rev-vdW-DF2 run on CHC adsorbed on Al-terminated θ-CuAl2(001) precovered with 13.7 O per nm², 1.46 nm² cell (remark: the surface itself rearranges; the layer rearranges into a lower form than its reference; the layer has a lower arrangement that the search missed; may include a further rebuilding of the surface) finished: smallest bond length between C of the adsorbate and Al of the surface = 2.02 angstrom, adsorbate C–C bond length = 1.23 angstrom, internal C-H bond length of the adsorbate = 1.08 angstrom